DFT results

BaSrAl$_{4}$ in Imm2, No. 44
functional: LDA
electronic density of states near the Fermi level (within about 0.2 eV): 0.196 states/eV per atom

Ni$_{2}$AlSi in Fm$\bar{3}$m, No. 225
functional: LDA
electronic density of states near the Fermi level (within about 0.2 eV): 0.289 states/eV per atom
⟨v$_{F}$⟩: 8.131 10⁵ m/s

Ta2NbMo3 in R-3m, on the lattice of Hf2NbMo3
functional: LAK
electronic density of states near the Fermi level (within about 0.2 eV): 0.596 states/eV per atom

Y$_{2}$IrSi in Amm2, No. 38, under uniaxial strain of -1% in the [001] direction
functional: r²SCAN
electronic density of states near the Fermi level (within about 0.2 eV): 0.633 states/eV per atom
⟨v$_{F}$⟩: 3.404 10⁵ m/s
energy relative to the unstrained structure: 0.567 meV/atom
stress along the uniaxial loading direction (positive for tension): -0.673 GPa